{"formula": "Lu4SbSe3", "sg": "I4/mmm", "xc": "DFT-HSE06", "enthalpy of formation [eV per atom]": -1.60}
{"formula": "Si4CN3", "sg": "Cmmm", "xc": "RPA@r2SCAN", "enthalpy of formation [eV per atom]": 0.46}
{"formula": "Ni2Co7", "sg": "Immm", "xc": "optPBE-vdW", "remark": "doubtful: it includes the strain energy of another functional's geometry", "enthalpy of formation [eV per atom]": 0.01}
{"formula": "Li2BaSiSe4", "sg": "I-42m", "xc": "MACE-MPA-0 (machine-learned potential)", "enthalpy of formation [eV per atom]": -1.23}
{"formula": "Nb2MoAl7Co", "sg": "Cm", "xc": "PET-OMat-S (machine-learned potential)", "enthalpy of formation [eV per atom]": -0.28}
{"formula": "GaAl3N2P2", "sg": "P3m1", "xc": "MACE-MPA-0 (machine-learned potential)", "enthalpy of formation [eV per atom]": -0.57}
{"formula": "palmierite-type Ba3Nb2O8", "xc": "MACE-MPA-0 (machine-learned potential)", "enthalpy of formation [eV per atom]": -3.00}
{"formula": "BaCa2Ag3O6", "sg": "C2/m", "xc": "rSCAN", "remark": "doubtful: it includes the strain energy of another functional's geometry", "enthalpy of formation [eV per atom]": -1.65}